First-principles data

digold trisulfide (Au₂S₃) [Fdd2], (010) surface plane, slab thickness = 10.8 Å; PBE+D4; calculated direct gap Eg,dir: 0.332 eV
CsBaI₃ [Pnma]; HSE06@PBE; calculated direct gap Eg,dir: 4.713 eV
α-gallia(0001) surface [R3̄c], slab thickness = 6.8 Å; HSE06@PBE; calculated direct gap Eg,dir: 4.545 eV [measured: bulk Ga2O3 (corundum, R-3c): smallest direct gap = 5.32 eV]
ordered Ga₀.₈Al₀.₂P [Imm2]; GGA-PBEsol; calculated direct gap Eg,dir: 1.613 eV